DFT results

Crystal & Space group & Case & Theory & Remark & Result \\
\hline
Cs2LiMoBr6 & Fm-3m & - & r2SCAN + spin-orbit coupling & - & orbital moment per Mo atom (M ∥ c) -0.020 μ_B; mL(Mo) with spins along the a direction -0.019 μ_B \\
BaSb2F12 & P-1 & Ge-on-Sb substitution, in the growth limit that most favours this defect & r2SCAN+rVV10 with HSE06 band edges & further charges may be stable & formation energy (EF = Eg/2) 0.41 eV \\